Calculated properties

## Hf3Ru3GeAs2 [P-62m]
DFT (PBEsol) results
net magnetization: 0.0 μB per atom

## Tl₂Sb₂TeSe₃ [Cm, #8]
DFT (r2SCAN) results
net magnetization: 0.0 μB per atom

## Rb₂CdCr₂O₈·2H₂O [P-1, #2]
DD-r2SCANH with spin-orbit coupling results
DD-r²SCANH Eg(min. direct) − Eg(fundamental): 0.07 eV

## ScO(OH) [R3m]
DFT (r2SCAN) results
E_f: -2.8 eV/atom
measured: ScO(OH) (orthorhombic): formation enthalpy -1093.3 kJ/mol (298 K)

## Zn2(PO4)(OH) [Pnnm]
DFT (r2SCAN) results
ρ_calc: 4.04 g/cm³
formation energy ΔEcp relative to the most competing phases: 7 meV per atom
E_coh: 4.46 eV/atom
measured: Zn2(PO4)(OH) (tarbuttite, P-1): density 4.21 g/cm³ (X-ray density)

## Al₆PbSi₄ [R-3c, #167]
DFT (r2SCAN) results
net magnetization: 0.0 μB per atom

## Ni₄Pt₂GaTe₂ [I4mm, #107]
PBEsol, harmonic results
PBEsol frequency of the lowest zone-center optical mode (imaginary given as negative): 64 cm^-1
highest zone-centre vibrational frequency in PBEsol neglecting LO–TO splitting: 252 cm^-1
min ωph(q) over cell-doubling q (PBEsol, < 0 if imaginary): -36 cm^-1
PBEsol minimum phonon frequency ω_min (negative if imaginary, otherwise set to 0): -36 cm^-1
PBEsol highest phonon frequency ω_max: 261 cm^-1

## CsReCl₄ [P4/mmm, #123]
rev-vdW-DF2 results
E_f: -1.2 eV/atom